Within DFT-HSE06, a neutral Ba vacancy defect (site 1 of 2) in Ba3ZrCr2O9 [P-3m1] (30-atom cell, from the pure elements) (remark: doubtful: it includes the strain energy of another functional's geometry) is found to have a formation energy of 9.35 eV.
A neutral Al vacancy defect (site 5 of 8) in ordered AlP0.125As0.625Sb0.25 [Cm] (32-atom cell, from the pure elements) was studied in r2SCAN+D3(BJ)-ATM (remark: doubtful), where its formation energy equals 3.07 eV.
Neutral antisite Ga on the In sublattice (site 1 of 3) in In3Ga4PAs6 [R3m] (42-atom cell, from the pure elements) was studied in DFT-HSE06 (remark: doubtful: it includes the strain energy of another functional's geometry), where its formation energy equals -0.40 eV.
Neutral antisite Zr on the Sb sublattice in Zr4AlC2Sb [P-6m2] (32-atom cell, from the pure elements) was studied in DFT-PBEsol, where its formation energy equals 1.81 eV.
Within DFT-r2SCAN, a neutral V vacancy in TiVO4 [Pmc21] (24-atom cell, from the pure elements) is found to have a formation energy of 7.27 eV.
Within MACE-MPA-0 (machine-learned potential), a neutral Sb vacancy defect (next to 2 Al and 2 In) in ordered In0.75Al0.25Sb [Amm2] (32-atom cell, from the pure elements) is found to have a formation energy of 2.42 eV.
Within SevenNet-0 (machine-learned potential), a neutral Ag vacancy defect in AgF2H [R-3m] (32-atom cell, from the pure elements) is found to have a formation energy of 0.38 eV.
A neutral N vacancy defect (next to 3 Ga and 1 In) in In2Ga4N5As [P3] (36-atom cell, from the pure elements) was studied in DFT-PBEsol, where its formation energy equals 2.82 eV.
A neutral Hf-on-Si antisite in Sn2HfSiO6 [R3] (40-atom cell, from the pure elements) was studied in DFT-HSE06 (remark: doubtful: it includes the strain energy of another functional's geometry), where its formation energy equals -2.47 eV.
Neutral antisite Sc on the In sublattice in ordered Sc0.4In0.4Ga0.2N [R-3m] (30-atom cell, from the pure elements) was studied in DFT-r2SCAN, where its formation energy equals -4.42 eV.
Within DFT-r2SCAN, neutral interstitial O in KB2SbO6 [R-3] (40-atom cell, from the pure elements) is found to have a formation energy of 1.88 eV.
Within rVV10, a neutral Se vacancy (next to 2 Ta and 1 W) in TaWSe4 [Pmma] (24-atom cell, from the pure elements) is found to have a formation energy of 2.58 eV.
A neutral Ti vacancy (site 4 of 5) in Ti5NbC3N3 [P3m1] (48-atom cell, from the pure elements) was studied in DFT-HSE06 (remark: doubtful: it includes the strain energy of another functional's geometry), where its formation energy equals 5.55 eV.
Within DFT-PBEsol, neutral interstitial Al in SrAl2P2 [P63/mmc] (40-atom cell, from the pure elements) (remark: doubtful) is found to have a formation energy of 1.48 eV.
Within DFT-HSE06, neutral antisite Pd on the Te sublattice (next to 1 Pd, 2 Pt and 1 Se) in PtPdTe2Se2 [Pc] (24-atom cell, from the pure elements) (remark: doubtful: it includes the strain energy of another functional's geometry) is found to have a formation energy of -0.21 eV.
A neutral Rh vacancy in TiRh2Sn [I4/mmm] (32-atom cell, from the pure elements) was studied in DFT-r2SCAN, where its formation energy equals 1.62 eV.